First-principles data

When a dilute Na impurity in rhombohedral ScTiN$_2$ (R$\bar{3}$m, #166) is calculated with r²SCAN, the E$_{sol}$(Na_Sc) is -0.04 eV, the heat of solution of sodium on the scandium sublattice at the solubility limit is 0.16 eV and the ΔV per Na-for-Sc substitution is 0.4 Å3.